Computed values

1. trigonal antimony triiodide (0001) surface, 3 I termination above 2 Sb, from the bulk band edges: HSE VBM depth below vacuum 6.39 eV
2. SrRhTeO6 (P312), (10-11) surface, ending in 2 O over Rh, from the bulk band edges: r²SCAN VBM depth below vacuum 5.53 eV
3. monoclinic C12H8N4S4Zn (010) surface (No. 15), 2 S (out of C2H2S2) termination above 2 C (out of C2H2), 2 N (out of ZnN2), 2 S, Zn (out of ZnN2), 2 H, 2 H (out of C2H2), 2 C, 2 C, 2 N, 2 C, C2H2 (out of C2H2S2) and 2 H, from the bulk band edges: HSE VBM depth below vacuum 7.55 eV
4. triclinic Ba2UO2(PO4)2 (01-1) surface (No. 2), O termination above 2 O, from the bulk band edges: r²SCAN VBM depth below vacuum 6.88 eV
5. monoclinic Mg(BF4)F (100) surface (No. 15), F termination above MgBF3, from the bulk band edges: r²SCAN VBM depth below vacuum 9.82 eV
6. (NH4)2PaF7 (P21/c), (001) surface, ending in half a plane of H over H, from the bulk band edges: HSE VBM depth below vacuum 9.00 eV
7. triclinic SrBi2B4O10 (01-1) surface (No. 2), O termination above O and Bi, from the bulk band edges: HSE VBM depth below vacuum 7.16 eV
8. rhombohedral In3AlO6 (11-20) surface (No. 148), a half layer of O termination above O and 2 In, from the bulk band edges: HSE VBM depth below vacuum 7.31 eV
9. BaAlF5 (P212121), (001) surface, ending in 2 F over Ba, from the bulk band edges: r²SCAN VBM depth below vacuum 7.75 eV
10. orthorhombic MgCd2Se2S (110) surface (No. 36), CdSe termination above CdSe, from the bulk band edges: HSE VBM depth below vacuum 6.67 eV
11. CdSb2 (Pna21), (010) surface, ending in Sb over Cd, from the bulk band edges: HSE VBM depth below vacuum 5.36 eV
12. olivine-type Mg2SiSe4 (100) surface, Mg termination above 2 Se, from the bulk band edges: r²SCAN VBM depth below vacuum 6.69 eV